BaSn2Te3 (P-3m1), P-3m1 order with 17% unlike pairs; DFT (PBEsol); energy of formation -0.75 eV per atom
rhombohedral Cr<sub>3</sub>V<sub>3</sub>Ge<sub>2</sub> (R32, rhombohedral); DFT (PBEsol); energy of formation -0.34 eV per atom
monoclinic Fe<sub>2</sub>S<sub>3</sub>N (Cc, monoclinic); r²SCAN+rVV10; energy of formation -0.29 eV per atom
rhombohedral Nb<sub>2</sub>WZr<sub>2</sub>C<sub>5</sub> (R-3m, rhombohedral); DFT (PBEsol); energy of formation -0.63 eV per atom
Cs3SeO4F (I4/mcm); DFT (PBEsol); energy of formation -1.74 eV per atom
rhombohedral TaLaP<sub>2</sub> (R-3m, rhombohedral); r²SCAN-L; energy of formation -1.15 eV per atom
rhombohedral Ni<sub>7</sub>Mn (R-3m, rhombohedral); r2SCAN meta-GGA (remark: doubtful); energy of formation -0.04 eV per atom
cubic Ni<sub>4</sub>ErMg (F-43m, cubic); PET-OMat-S (machine-learned potential); energy of formation -0.42 eV per atom
orthorhombic NiPtCo<sub>2</sub>Ru<sub>4</sub> (Amm2, orthorhombic); N12 (remark: doubtful: it includes the strain energy of another functional's geometry); energy of formation 0.11 eV per atom
hexagonal Sn<sub>2</sub>S (P6<sub>3</sub>/mmc, hexagonal); r²SCAN-L; energy of formation -0.07 eV per atom
trigonal MoWSi<sub>4</sub>C<sub>6</sub> (P3m1, trigonal); r2SCAN meta-GGA; energy of formation 0.05 eV per atom
trigonal HgCsSbCl<sub>6</sub> (P312, trigonal); DFT (PBEsol); energy of formation -1.09 eV per atom
Ba2SnBi2 (Immm); r2SCAN meta-GGA; energy of formation -0.85 eV per atom
cubic Ni<sub>7</sub>Sb (Fm-3m, cubic); r2SCAN meta-GGA (remark: doubtful: it includes the strain energy of another functional's geometry); energy of formation 0.00 eV per atom
rhombohedral Mo<sub>2</sub>Ti<sub>2</sub>HfN<sub>5</sub> (R3m, rhombohedral); r²SCAN+SOC (remark: doubtful: it includes the strain energy of another functional's geometry); energy of formation -1.22 eV per atom
orthorhombic Al<sub>4</sub>GaY<sub>2</sub>Si (Amm2, orthorhombic); vdW-DF-C09 (remark: doubtful: it includes the strain energy of another functional's geometry); energy of formation -0.50 eV per atom
tetragonal Sn<sub>7</sub>Si (P-4m2, tetragonal); r2SCAN meta-GGA; energy of formation 0.06 eV per atom
trigonal TiHf<sub>3</sub>C<sub>2</sub>S<sub>2</sub> (P-3m1, trigonal), P-3m1 atomic arrangement with 5% mixed pairs; r2SCAN meta-GGA; energy of formation -1.52 eV per atom
SrCuBi (P-6m2); PET-MAD-S 1.6 (machine-learned potential); energy of formation -0.63 eV per atom
IrCo2NiGe4 (Pm); DFT-LDA; energy of formation -0.35 eV per atom
TaIr (P4/nmm); DFT-LDA (remark: doubtful: it includes the strain energy of another functional's geometry); energy of formation -0.32 eV per atom
rhombohedral InZr<sub>2</sub>B (R-3m, rhombohedral); HSE06 hybrid DFT (remark: doubtful: it includes the strain energy of another functional's geometry); energy of formation -0.55 eV per atom
orthorhombic Cu<sub>3</sub>GeS<sub>4</sub> (Pmn2<sub>1</sub>, orthorhombic); r2SCAN meta-GGA; energy of formation -0.43 eV per atom
monoclinic CuRhF<sub>6</sub> (C2/m, monoclinic), C2/m atomic arrangement with 33% mixed pairs; SevenNet-l3i5 (machine-learned potential) (remark: doubtful: it includes the strain energy of another functional's geometry); energy of formation -1.45 eV per atom